Simulation summary

r²SCAN+SOC predicts that barium thiosilicate (P2_1/m, no. 11) has an average electron effective mass of 0.94 m_e.